[r2SCAN+U] Fe5(PO4)4 in P-1: calculated least direct gap = 1.12 eV
[diffusion Monte Carlo on cohesion (with LDA's fixed nodes)] SiPN3 in Pmn2_1, no. 31: cohesive energy by diffusion Monte Carlo = 5.286 eV per atom
[DFT-r2SCAN] ZrTi5N6 in C2/m, no. 12: formation energy = -1.91 eV/atom
[r2SCAN+U] La3VO6 in Cmc2_1, no. 36 (remark: the magnetic order is undecided): net magnetic moment = 0.20 μB/atom